First-principles data

Task: estimate the DFT (LDA) result for Pd₃Te₂ (R32).
Answer: magnetic moment 0.00 μB per atom